Simulation summary

Within HSE06 hybrid DFT, a complex of a C substitutional on O and a Ta substitutional on Hf in ordered Hf0.5Zr0.5O2 in Pc (polar orthorhombic phase, Hf and Zr in alternate (001) planes, charge 0, spin 1/2, on the O site with 2 Hf and 1 Zr at a mean 2.11 Å, about C1 symmetry, nucleus: O with 2 Hf at 2.05 to 2.15 Å and 1 Zr at 2.14 Å, 2.72 Å from the atom with the most spin) (remark: this charge is never the stable one) is found to have a ¹⁷O isotropic hyperfine coupling constant of -17.2 MHz, a ¹⁷O anisotropic hfi parameter (A∥ − a)/2 of -6.17 MHz, an e²qQ/h for ¹⁷O of 1.69 MHz, an electric field gradient asymmetry parameter of 0.43, a local spin population from Voronoi analysis of 0.040 electrons and a site-projected net spin of s character (PAW sphere) of 0.002 electrons.

A complex of a Sn substitutional on Hf and a W substitutional on Hf in monoclinic HfO2 in P2_1/c (charge -1, spin 1/2, about C1 symmetry, nucleus: O with 3 Hf at 2.09 to 2.20 Å and 1 Sn at 2.39 Å, 4.11 Å from the atom with the most spin) was studied in HSE06 hybrid DFT (remark: this charge is never the stable one; may be spin-contaminated), where its ¹⁷O isotropic hyperfine coupling constant equals 56.3 MHz, its ¹⁷O anisotropic hfi parameter (A∥ − a)/2 equals 5.49 MHz, its e²qQ/h for ¹⁷O equals -1.13 MHz, its electric field gradient asymmetry parameter equals 0.24, its local spin population from Voronoi analysis equals -0.051 electrons and its site-projected net spin of s character (PAW sphere) equals -0.006 electrons.

Within DD-PBE0 on HSE06 geometries, a Se substitutional on O in baddeleyite (O2Zr) (charge +1, spin 1/2, on the O site with 3 Zr at a mean 2.09 Å, about C1 symmetry, nucleus: O with 3 Zr at 2.06 to 2.27 Å, 2.42 Å from the atom with the most spin) (remark: this charge is never the stable one) is found to have a ¹⁷O isotropic hyperfine coupling constant of -45.0 MHz, a ¹⁷O anisotropic hfi parameter (A∥ − a)/2 of -36.5 MHz, an e²qQ/h for ¹⁷O of -2.18 MHz and a local spin population from Voronoi analysis of 0.221 electrons.

Interstitial Ta in alpha-Al2O3 in R-3c (charge +1, spin 1, about S6 symmetry, nucleus: O with 4 Al at 1.82 to 1.98 Å, 4.48 Å from the atom with the most spin, mean of 6 alike) was studied in r²SCAN on HSE06 geometries (remark: in a test radical the isotropic part was over 25% off the all-electron value), where its ¹⁷O isotropic hyperfine coupling constant equals -0.61 MHz and its ¹⁷O anisotropic hfi parameter (A∥ − a)/2 equals -0.17 MHz.